## amorphous HfO2 on amorphous In2O3, added N atom (bonded to 1 O at 1.46 Å, 1 In at 2.08 Å and 2 Hf at 2.16 to 2.52 Å; 0.4 Å into the amorphous In2O3 from the interface) at an O vacancy with 2 N in place of 2 O beside it (charge +2; 0.6 Å into the amorphous In2O3 from the interface) in a stack
HSE results
remark: one small model of the interface; includes a wider rearrangement of the stack
intrinsic-atomic-orbital (IAO) charge of N (ground state): -0.57 e

## amorphous SiO2 on amorphous InGaZnO4, added N atom (bonded to 2 O at 1.22 to 1.26 Å and 1 In at 2.45 Å; 0.9 Å into the amorphous InGaZnO4 from the interface) at an O vacancy with added N (charge +5; 0.9 Å into the amorphous InGaZnO4 from the interface) in a stack
HSE results
remark: one small model of the interface; includes a wider rearrangement of the stack; an unsure alignment; atoms move off their sites
intrinsic-atomic-orbital (IAO) charge of N (ground state): 0.36 e

## nitrided SiO2 layer on the basal faces of 4H-SiC, N atom (bonded to 1 H at 1.03 Å and 3 Si at 1.87 to 1.96 Å; bonded to the added H; 0.9 Å into the 4H-SiC from the interface at the C face (000-1) of 4H-SiC) at interstitial H (charge +1; 0.1 Å into the amorphous SiO2 from the interface at the C face (000-1) of 4H-SiC) in a stack
HSE results
remark: one small model of the interface
intrinsic-atomic-orbital (IAO) charge of N (ground state): -0.85 e

## pseudomorphic Al0.25Ga0.75N on GaN(0001), N atom (bonded to 3 Ga at 1.91 to 1.95 Å and 1 Al at 1.92 Å; 2.3 Å from the defect's centre; 6.1 Å into the Al0.25Ga0.75N from the interface at the Ga face (0001) of GaN) at interstitial H (charge -1; 4.8 Å into the Al0.25Ga0.75N from the interface at the Ga face (0001) of GaN) in a stack
HSE results
remark: one small model of the interface; the alloy is an ordered stand-in
intrinsic-atomic-orbital (IAO) charge of N (ground state): -0.90 e

## SiO2/GaN stack with interfaces on the polar GaN faces, N atom (bonded to 1 Si at 1.77 Å and 3 Ga at 1.98 to 2.04 Å; bonded to the added Si; 1.4 Å into the GaN from the interface at the Ga face (0001) of GaN) at a Ga dangling bond (backed by three N) with Si in place of the Ga (charge +1; spin moment 1 μB; 0.8 Å into the GaN from the interface at the Ga face (0001) of GaN) in a stack
HSE results
remark: one small model of the interface
intrinsic-atomic-orbital (IAO) charge of N (ground state): -0.90 e

## Si3N4 on the polar faces of Al0.25Ga0.75N, N atom (bonded to 2 Si at 1.72 Å and 1 Ga at 1.90 Å; 2.8 Å from the defect's centre; 1.2 Å into the amorphous Si3N4 from the interface at the metal face (0001) of Al0.25Ga0.75N) at an N dangling bond (backed by two Si and one Ga) (charge 0; spin moment 1 μB; 1.3 Å into the amorphous Si3N4 from the interface at the metal face (0001) of Al0.25Ga0.75N) in a stack
HSE results
remark: one small model of the interface; the carrier is trapped on other atoms nearby
intrinsic-atomic-orbital (IAO) charge of N (ground state): -1.05 e